{"compound": "rhombohedral Li1 Na1 O6 Ta2", "space_group": "R3, no. 146", "method": "DFT-PBEsol", "formation energy [eV per atom]": -2.69}
{"compound": "VNbSi2", "space_group": "Pmmm", "method": "DFT-PBE", "remark": "doubtful: it includes the strain energy of another functional's geometry", "formation energy [eV per atom]": -0.29}
{"compound": "monoclinic H4 N2 Te1 Zn1", "space_group": "P2₁, no. 4", "method": "PET-OMAD-S (machine-learned potential)", "formation energy [eV per atom]": -0.27}
{"compound": "trigonal Al3 In2 N9 Sc3 Y1", "space_group": "P31m, no. 157", "method": "SevenNet-0 (machine-learned potential)", "formation energy [eV per atom]": -1.09}